Calculated properties

Crystal; System; Method; Remark; E_onset(with defect) − E_onset(without defect) for the same atom's O K-edge absorption [eV]; Shift in the center of gravity of the O K-edge absorption relative to the same atom without the defect [eV]
amorphous InGaZnO4 cooled from the melt at 3 K/ps; "O atom (neighbours Ga at 1.83 Å (which has 4 O), Zn at 1.89 Å (4 O), Ga at 2.00 Å (4 O), In at 2.65 Å (6 O); 2.06 Å from the defect) at an O vacancy (charge +2; the missing O was bonded to 2 Ga and 1 Zn; nearest metals Ga at 1.9 Å, Zn at 1.9 Å, Ga at 2.0 Å, Zn at 3.2 Å and Zn at 3.3 Å)"; r²SCAN with half a core hole; "such values missed their lab check; a learned potential made the glass"; 0.69; 0.15